crystal & symmetry & case & method & calculated smallest direct gap [eV] & observed \\
\hline
4H-SiC & - & P63mc before relaxation & HSE06@PBE & 4.425 & SiC (cubic, F-43m): smallest direct gap 6.0 eV (300 K) \\
Sc₂InGaSe₆ & R3 & +1% (0001) biaxial strain & DFT-PBE & 0.518 & - \\